DFT results

| Compound | Symmetry | Theory | Result |
|---|---|---|---|
| ZrTi₃N₄ | #221 | DFT-PBEsol | density 6.008 g/cm³; mean distance to the nearest neighbour 2.158 Å; lattice constant a 4.316 Å; mean distance from Ti to its 6 nearest neighbours 2.158 Å; mean distance from Zr to its 6 nearest neighbours 2.158 Å |
| niobium dicarbide | #191 | DFT-r2SCAN | density 7.132 g/cm³; mean distance to the nearest neighbour 2.030 Å; lattice constant a 3.193 Å; lattice constant c 3.083 Å; mean distance from the C site to its 3 nearest neighbours 1.843 Å |